First-principles data

Formula & Symmetry & System & Theory & Remark & Formation energy [eV] \\
\hline
monoclinic AlGa$_2$InO$_6$ & Cm, monoclinic & neutral vacant O site (Va$_{O}$) (next to 2 Al and 1 Ga), 30-atom cell, from the pure elements & DFT (LDA) & - & 5.16 \\
tetragonal NbTaHfC$_3$ & I4mm, tetragonal & neutral C interstitial (C$_{i}$), 30-atom cell, from the pure elements & MACE-MPA-0 (machine-learned potential) & - & 4.72 \\
PbBi2TiO6 & R3 & neutral Li interstitial, 30-atom cell, from the pure elements & PET-OMat-S (machine-learned potential) & - & -1.05 \\
triclinic Sb$_4$STe$_5$ & P1, triclinic & neutral antisite S on the Te sublattice (S$_{Te}$) (site 4 of 5), 30-atom cell, from the pure elements & rSCAN & doubtful: it includes the strain energy of another functional's geometry & -0.24 \\
orthorhombic Al$_3$Ga$_2$P$_5$ & Imm2, orthorhombic & neutral antisite Ga on the Al sublattice (Ga$_{Al}$) (site 1 of 2), 30-atom cell, from the pure elements & SCAN & doubtful: it includes the strain energy of another functional's geometry & 0.62 \\
tetragonal Al$_2$CuCo & P4/mmm, tetragonal & neutral vacant Al site (Va$_{Al}$), 32-atom cell, from the pure elements & SevenNet-l3i5 (machine-learned potential) & doubtful: it relaxed to a cell whose proportions differ from the given one's by over 8% & 2.40 \\
cubic SiSn & F$\bar{4}$3m, cubic & neutral vacant Si site (Va$_{Si}$), 32-atom cell, Sn-rich & DFT-PBEsol & - & 2.11 \\
SnSiGe2 & Pm & neutral Li interstitial, 24-atom cell, from the pure elements & AM05 & doubtful: it includes the strain energy of another functional's geometry & -0.05 \\